{"compound": "Sc4ZnGa", "space_group": "P4mm", "method": "r²SCAN", "energy of formation [eV/atom]": -0.29}
{"compound": "ordered CsIn₀.₅Ga₀.₅Br₃", "space_group": "Fm3̄m", "method": "rev-vdW-DF2", "energy of formation [eV/atom]": -1.22}
{"compound": "Cs2MgSiO4", "space_group": "F-43m", "method": "PBE", "energy of formation [eV/atom]": -2.38}
{"compound": "TlAgV2O6", "space_group": "C2/c", "method": "PBE", "energy of formation [eV/atom]": -1.84}
{"compound": "GdOs₃B₂", "space_group": "P6/mmm", "method": "r²SCAN", "energy of formation [eV/atom]": -0.34}
{"compound": "BiIrTe", "space_group": "Pmn21", "method": "r²SCAN", "energy of formation [eV/atom]": -0.28}
{"compound": "Mn₂WF₇", "space_group": "C2/m", "method": "r2SCAN+U", "energy of formation [eV/atom]": -2.71}
{"compound": "Ca₃LaSbTe₃", "space_group": "P4₂/mcm", "method": "r²SCAN", "energy of formation [eV/atom]": -1.81}